crystal & system & functional & remark & ε(0/-1) − E$_{VBM}$ for the lowest-energy orientation under [110] uniaxial stress at +1% strain [eV] \\
\hline
cubic diamond (C) & substitutional silver dopant (AgC), minimum-energy configuration at every charge state & HSE06 & the spin is unsure; it may have changed its form & 3.177 \\